First-principles data

At the r²SCAN level, BeGa₂N₂ (space group P3m1, #156) shows an energy of formation of -0.5 eV/atom.

At the r²SCAN level, BaTaO₃ (space group P6₃/mmc, #194) shows a bulk modulus of 164 GPa.

According to r²SCAN, Ni₅Mn₂O₈ (space group Immm, #71) (remark: the magnetic order is undecided) has a largest atomic moment of 4.04 μB, a magnetisation of 0.00 T and a lead of parallel spins over the best other order of -135 meV per magnetic atom.

According to PBEsol, Ta2WAu (space group P4/nmm) has a net moment of 0.0 μB/atom.

According to r²SCAN, a (001) slab of LuTa₄Re₃Os₂ (space group P4/mmm, #123) has a work function of 2.4 eV.

According to r²SCAN, Ta₁₉O₂₀ (space group I4₁/amd, #141) has a volume of 12 Å³/atom.

According to r²SCAN+rVV10, a (101) slab of Cs₈(SH)₄(SeH)₃F (space group Pm, #6) has a surface energy of 0.2 J/m2.

At the r²SCAN+U+rVV10, for its lowest face level, MgMo₃F₂₀ (space group P1̄, #2) shows a surface energy of 0.11 J/m² and an ionisation energy of the face of 9.73 eV.

According to r²SCAN, a (101̄1) slab of PbAs₂O₆ (space group P3̄1m, #162) has a surface energy of 0.6 J/m2.

At the r²SCAN level, Si₅As₆O₂₅ (space group P1̄, #2) shows a density of 3.44 g/cm³, an energy above competing phases of 40 meV/atom and a cohesive energy of 5.02 eV/atom.

At the r²SCAN level, the (105) surface of C11b NbSi2 (space group I4/mmm) shows a surface energy of 1.9 J/m2.

At the r²SCAN+rVV10 level, Ba9Bi2Te6 (space group Cmcm) shows a volume of 45 Å³/atom.

At the r²SCAN level, a (041) slab of Ba₃NiZn₂ (space group Cmcm, #63) (no spin) shows a surface energy of 0.3 J/m2.

According to r²SCAN, GaAl2GeSiAs3 (space group R3m) has a density of 4.15 g/cm³, an energy above competing phases of 22 meV/atom and a cohesive energy of 3.80 eV/atom.

At the r²SCAN level, a (101̄2) slab of PtSn₄ (space group P3₁21, #152) shows a surface energy of 0.5 J/m2.

At the r²SCAN level, MgSnP₂ (space group I4̄2d, #122) shows a net moment of 0.0 μB/atom.